Computed values

- Ti-W-Ni-Cu compound TiWNiCu (P4mm): r2SCAN (remark: doubtful: it includes the strain energy of another functional's geometry) formation energy per atom 0.04 eV per atom